Simulation summary

Task: estimate the DFT (r2SCAN) result for wurtzite AlN with Sc on 50% of the cation sites, with the dopants confined to every second basal plane (stress-free, Al24Sc24N48 cell, lowest unconstrained path found for polarization reversal in 48 formula units) (remark: not checked against measurements).
Answer: activation barrier for ferroelectric switching 80.9 meV per formula unit

Q: What does DFT (r2SCAN) give for wurtzite AlN with Sc on 25% of the cation sites ((0001) film at -2% biaxial strain, one quasi-random Al36Sc12N48 cell, lowest unconstrained path found for polarization reversal in 48 formula units) (remark: not checked against measurements)?
A: The activation barrier for ferroelectric switching is 83.2 meV per formula unit.

Task: estimate the DFT (r2SCAN) result for w-AlN:B with B at 16.7% of cation sites (ε = +3% (biaxial), (0001) film, Al40B8N48 SQS supercell, collective wurtzite-to-wurtzite inversion via the layered-hexagonal geometry) (remark: not checked against measurements).
Answer: activation barrier for ferroelectric switching 259.7 meV per formula unit and reaction energy of polarization switching, E_final − E_initial, without dopant rearrangement 3.8 meV per formula unit

Q: What does DFT (r2SCAN) give for w-AlN:In with In at 8.33% of cation sites ((0001) film under +3% biaxial strain, one quasirandom Al44In4N48 supercell, lowest of the unconstrained polarization-reversal paths found, 48 f.u. reversed) (remark: not checked against measurements)?
A: The activation barrier for ferroelectric switching is 75.5 meV per formula unit.

Q: What does DFT (r2SCAN) give for polar orthorhombic (Pca21) Hf0.5Zr0.5O2 with Ca on 3.12% of the cation sites and compensating vacancies on 1.56% of the O sites ((111) film at +1% biaxial strain, one quasi-random Zr16Hf15CaO63 cell, uniform polarization reversal through the tetragonal structure) (remark: not checked against measurements)?
A: The activation barrier for ferroelectric switching is 41.0 meV per formula unit, the reaction energy of polarization switching, E_final − E_initial, without dopant rearrangement is 12.8 meV per formula unit and the switched charge density along c divided by two (Ps) is 44.9 μC/cm2.

Task: estimate the DFT (r2SCAN) result for wurtzite AlN co-doped with Mg (16.7% of cation sites) and Ta (8.33% of cation sites) (no applied stress, one quasirandom Al36Mg8Ta4N48 supercell, single-domain homogeneous reversal by way of the h-BN-type structure) (remark: not checked against measurements).
Answer: activation barrier for ferroelectric switching 143.4 meV per formula unit, reaction energy of polarization switching, E_final − E_initial, without dopant rearrangement 6.6 meV per formula unit and switched charge density along c divided by two (Ps) 127.2 μC/cm2

Task: estimate the HSE06 on r²SCAN+rVV10 geometries result for orthorhombic Pca2_1 Hf0.5Zr0.5O2 with Al and Ce on 6.25% and 3.12% of the cation sites and compensating V_O on 1.56% of the O sites (0 GPa, one Zr15Hf14Al2CeO63 quasirandom supercell, spatially uniform +P to −P switching, cross-plane oxygen motion through Pbcm) (remark: not checked against measurements).
Answer: activation barrier for ferroelectric switching 178.4 meV per formula unit

Task: estimate the r²SCAN+rVV10 result for polar orthorhombic (Pca21) Hf0.5Zr0.5O2 with Gd on 6.25% of the cation sites and compensating vacancies on 1.56% of the O sites ((111) film at -2% biaxial strain, one quasi-random Hf15Zr15Gd2O63 cell, uniform polarization reversal with the polar and spacer layers swapping roles) (remark: not checked against measurements).
Answer: activation barrier for ferroelectric switching 45.2 meV per formula unit, reaction energy of polarization switching, E_final − E_initial, without dopant rearrangement 20.6 meV per formula unit, switched charge density along c divided by two (Ps) 52.8 μC/cm2 and Ps (⊥ film plane) 31.5 μC/cm2

Q: What does DFT (LDA) give for w-AlN:In with In at 16.7% of cation sites ((0001) film under -1% biaxial strain, one quasirandom Al40In8N48 supercell, lowest of the unconstrained polarization-reversal paths found, 48 f.u. reversed) (remark: not checked against measurements)?
A: The activation barrier for ferroelectric switching is 103.7 meV per formula unit.

Q: What does r²SCAN+rVV10 give for zirconium-doped Pca2_1 HfO2 (75% of cation sites) with the dopants filling neighbouring cation planes perpendicular to the polar c axis successively (uniform switching with interconversion of polar and spacer layers, Zr24Hf8O64 supercell, no external stress) (remark: not checked against measurements; another path to the same state is lower)?
A: The activation barrier for ferroelectric switching is 102.1 meV per formula unit.

Q: What does HSE06 on r²SCAN+rVV10 geometries give for HfO2:(Ta,N) in the polar Pca2₁ phase, 6.25% cation-site Ta and 3.12% anion-site N (σ = 0, one Hf30Ta2O62N2 SQS supercell, coherent polarization reversal with polar/spacer layer exchange) (remark: not checked against measurements; may be too low, as this method's own top may lie elsewhere)?
A: The activation barrier for ferroelectric switching is 41.9 meV per formula unit.

Q: What does DFT (r2SCAN) give for vacancy-compensated Ga-doped Pca2₁ Hf0.5Zr0.5O2, Ga on 6.25% of cation sites and vacancies on 1.56% of O sites (biaxially strained (-1%) (001) film, single Hf15Zr15Ga2O63 SQS, coherent polarization reversal, O-crossing path through Pbcm (cation planes traversed)) (remark: not checked against measurements)?
A: The activation barrier for ferroelectric switching is 147.1 meV per formula unit, the reaction energy of polarization switching, E_final − E_initial, without dopant rearrangement is 8.1 meV per formula unit and the switched charge density along c divided by two (Ps) is 71.3 μC/cm2.

Q: What does r²SCAN+rVV10 give for vacancy-compensated Ca-doped Pca2₁ HfO2, Ca on 6.25% of cation sites and vacancies on 3.12% of O sites (0 GPa, one Hf30Ca2O62 quasirandom supercell, spatially uniform +P to −P switching, cross-plane oxygen motion through Pbcm) (remark: not checked against measurements)?
A: The activation barrier for ferroelectric switching is 154.9 meV per formula unit, the reaction energy of polarization switching, E_final − E_initial, without dopant rearrangement is 0.0 meV per formula unit and the switched charge density along c divided by two (Ps) is 64.8 μC/cm2.

Q: What does DFT (PBEsol) give for polar orthorhombic (Pca21) Hf0.5Zr0.5O2 with Ti on 6.25% of the cation sites (biaxially strained (-1%) (001) film, single Hf15Zr15Ti2O64 SQS, coherent polarization reversal by exchange of the polar and nonpolar spacer layers) (remark: not checked against measurements)?
A: The activation barrier for ferroelectric switching is 61.0 meV per formula unit, the reaction energy of polarization switching, E_final − E_initial, without dopant rearrangement is 0.0 meV per formula unit and the switched charge density along c divided by two (Ps) is 58.2 μC/cm2.

Task: estimate the DFT (LDA) result for vacancy-compensated Ni-doped Pca2₁ Hf0.5Zr0.5O2, Ni on 6.25% of cation sites and vacancies on 3.12% of O sites (stress-free, single Hf15Zr15Ni2O62 special quasirandom structure, collective polarization reversal through the nonpolar tetragonal intermediate) (remark: not checked against measurements; the tetragonal structure is distorted).
Answer: activation barrier for ferroelectric switching 44.2 meV per formula unit and reaction energy of polarization switching, E_final − E_initial, without dopant rearrangement 11.4 meV per formula unit

Task: estimate the DFT (r2SCAN) result for Ti-doped wurtzite Al0.75Sc0.25N with Ti on 12.5% of cation sites and charge-compensating vacancies on 4.17% of cation sites (no applied stress, one quasirandom Al28Sc12Ti6N48 supercell, single-domain homogeneous reversal by way of the h-BN-type structure) (remark: not checked against measurements).
Answer: activation barrier for ferroelectric switching 51.1 meV per formula unit, reaction energy of polarization switching, E_final − E_initial, without dopant rearrangement 9.4 meV per formula unit and switched charge density along c divided by two (Ps) 94.5 μC/cm2

Task: estimate the DFT (r2SCAN) result for wurtzite AlN with Be on 4.17% of the cation sites and O on 4.17% of the anion sites (no applied stress, one quasirandom Al46Be2N46O2 supercell, single-domain homogeneous reversal by way of the h-BN-type structure) (remark: not checked against measurements).
Answer: activation barrier for ferroelectric switching 236.1 meV per formula unit, reaction energy of polarization switching, E_final − E_initial, without dopant rearrangement 0.8 meV per formula unit and switched charge density along c divided by two (Ps) 134.1 μC/cm2

Task: estimate the DFT (PBEsol) result for w-GaN:Gd with Gd at 16.7% of cation sites (ε = -1% (biaxial), (0001) film, Ga40Gd8N48 SQS supercell, collective wurtzite-to-wurtzite inversion via the layered-hexagonal geometry) (remark: not checked against measurements).
Answer: activation barrier for ferroelectric switching 473.2 meV per formula unit and reaction energy of polarization switching, E_final − E_initial, without dopant rearrangement 4.6 meV per formula unit

Q: What does DFT (r2SCAN) give for vacancy-compensated Mg-doped Pca2₁ HfO2, Mg on 3.12% of cation sites and vacancies on 1.56% of O sites ((001) film under -2% biaxial strain, one quasirandom Hf31MgO63 supercell, lowest of the unconstrained polarization-reversal paths found, 32 f.u. reversed) (remark: not checked against measurements; the path passes a structure below both polar states)?
A: The activation barrier for ferroelectric switching is 30.0 meV per formula unit.

Q: What does DFT (r2SCAN) give for polar orthorhombic (Pca21) HfO2 with Ce on 6.25% of the cation sites, with the dopants filling adjacent cation planes in turn, normal to the polar phase's b axis (stress-free, Hf30Ce2O64 cell, lowest unconstrained path found for polarization reversal in 32 formula units) (remark: not checked against measurements)?
A: The activation barrier for ferroelectric switching is 65.0 meV per formula unit.

Task: estimate the r²SCAN+rVV10 result for w-GaN:Sc with Sc at 50% of cation sites ((0001) film under +3% biaxial strain, one quasirandom Ga24Sc24N48 supercell, lowest of the unconstrained polarization-reversal paths found, 48 f.u. reversed) (remark: not checked against measurements).
Answer: activation barrier for ferroelectric switching 32.1 meV per formula unit

Task: estimate the r²SCAN+rVV10 result for vacancy-compensated Al-doped Pca2₁ ZrO2, Al on 6.25% of cation sites and vacancies on 1.56% of O sites (biaxially strained (0%) (111) film, single Zr30Al2O63 SQS, coherent polarization reversal by exchange of the polar and nonpolar spacer layers) (remark: not checked against measurements).
Answer: activation barrier for ferroelectric switching 26.8 meV per formula unit, reaction energy of polarization switching, E_final − E_initial, without dopant rearrangement 21.5 meV per formula unit, switched charge density along c divided by two (Ps) 38.9 μC/cm2 and Ps (⊥ film plane) 22.7 μC/cm2

Task: estimate the DFT (PBEsol) result for polar orthorhombic (Pca21) HfO2 with Ce on 18.8% of the cation sites (0 GPa, one Hf26Ce6O64 quasirandom supercell, spatially uniform +P to −P switching, cross-plane oxygen motion through Pbcm) (remark: not checked against measurements).
Answer: activation barrier for ferroelectric switching 148.3 meV per formula unit, reaction energy of polarization switching, E_final − E_initial, without dopant rearrangement 1.2 meV per formula unit and switched charge density along c divided by two (Ps) 73.8 μC/cm2

Task: estimate the HSE06 on r²SCAN+rVV10 geometries result for polar orthorhombic (Pca21) HfO2 with Er on 6.25% of the cation sites and compensating vacancies on 1.56% of the O sites (stress-free, one quasi-random Hf30Er2O63 cell, uniform polarization reversal with the polar and spacer layers swapping roles) (remark: not checked against measurements; may be too low, as this method's own top may lie elsewhere; another path to the same state is lower).
Answer: activation barrier for ferroelectric switching 53.7 meV per formula unit

Q: What does DFT (LDA) give for wurtzite Al0.67Sc0.33N with La on 16.7% of the cation sites (stress-free, one quasi-random Al24Sc16La8N48 cell, lowest unconstrained path found for polarization reversal in 48 formula units) (remark: not checked against measurements)?
A: The activation barrier for ferroelectric switching is 34.5 meV per formula unit.

Task: estimate the DFT (PBEsol) result for wurtzite AlN with Ti on 4.17% of the cation sites and C on 4.17% of the anion sites (stress-free, one quasi-random Al46Ti2C2N46 cell, uniform polarization reversal through the layered hexagonal structure) (remark: not checked against measurements).
Answer: activation barrier for ferroelectric switching 171.2 meV per formula unit, reaction energy of polarization switching, E_final − E_initial, without dopant rearrangement 14.3 meV per formula unit and switched charge density along c divided by two (Ps) 131.8 μC/cm2

Task: estimate the DFT (PBEsol) result for wurtzite AlN ((0001) film at +2% biaxial strain, lowest unconstrained path found for polarization reversal in 48 formula units) (remark: not checked against measurements).
Answer: activation barrier for ferroelectric switching 84.0 meV per formula unit

Task: estimate the DFT (LDA) result for orthorhombic Pca2_1 ZrO2 with Al and Gd on 3.12% and 3.12% of the cation sites and compensating V_O on 1.56% of the O sites (σ = 0, one Zr30AlGdO63 SQS supercell, coherent polarization reversal with polar/spacer layer exchange) (remark: not checked against measurements).
Answer: activation barrier for ferroelectric switching 26.1 meV per formula unit, reaction energy of polarization switching, E_final − E_initial, without dopant rearrangement 23.2 meV per formula unit and switched charge density along c divided by two (Ps) 47.3 μC/cm2

Task: estimate the DFT (PBEsol) result for wurtzite Al0.67Sc0.33N co-doped with Mg (2.08% of cation sites) and Hf (2.08% of cation sites) (no applied stress, one quasirandom Al30Sc16HfMgN48 supercell, single-domain homogeneous reversal by way of the h-BN-type structure) (remark: not checked against measurements).
Answer: activation barrier for ferroelectric switching 41.6 meV per formula unit, reaction energy of polarization switching, E_final − E_initial, without dopant rearrangement 4.5 meV per formula unit and switched charge density along c divided by two (Ps) 104.5 μC/cm2

Q: What does DFT (r2SCAN) give for polar orthorhombic (Pca21) Hf0.5Zr0.5O2 ((001) film at -1% biaxial strain, one quasi-random Hf16Zr16O64 cell, uniform polarization reversal with oxygen crossing the cation planes, through Pbcm) (remark: not checked against measurements)?
A: The activation barrier for ferroelectric switching is 159.8 meV per formula unit and the switched charge density along c divided by two (Ps) is 67.5 μC/cm2.

Task: estimate the DFT (r2SCAN) result for Y- and Nb-codoped o-ZrO2 (Pca2₁), Y at 6.25% and Nb at 6.25% of the cation sublattice (biaxially strained (0%) (001) film, single Zr28Y2Nb2O64 SQS, coherent polarization reversal, O-crossing path through Pbcm (cation planes traversed)) (remark: not checked against measurements).
Answer: activation barrier for ferroelectric switching 138.8 meV per formula unit, reaction energy of polarization switching, E_final − E_initial, without dopant rearrangement 0.6 meV per formula unit and switched charge density along c divided by two (Ps) 68.4 μC/cm2

Task: estimate the DFT (r2SCAN) result for w-Al0.67Sc0.33N:B with B at 16.7% of cation sites (ε = -1% (biaxial), (0001) film, Al24Sc16B8N48 SQS supercell, collective wurtzite-to-wurtzite inversion via the layered-hexagonal geometry) (remark: not checked against measurements).
Answer: activation barrier for ferroelectric switching 267.2 meV per formula unit and reaction energy of polarization switching, E_final − E_initial, without dopant rearrangement 26.1 meV per formula unit